DFT-PBE gives C54 TiSi2 (uniaxially strained by +1.5% along [100], zero transverse strain) an avg. NN distance r_NN of 2.555 Å, a shortest bond length from Ti to its first coordination sphere of 2.570 Å and a distance from Ti to its farthest first-shell neighbor of 2.788 Å.
DFT-PBE gives Cs2PbO3 (space group Cmc21) (+1% uniaxial strain along [001]) a V/N of 24 A^3/atom.
DFT-PBEsol gives Ga7P4Sb3 (space group Cm) (ordered Cm structure with 52% unlike-atom pairs) (remark: doubtful: the gap is so narrow that the bands may be crossed or inverted) a calculated electronic band gap of 0.1 eV.
DFT-PBEsol gives Nb2MoWFe8 (space group P3m1) (remark: doubtful) a V/N of 12 A^3/atom.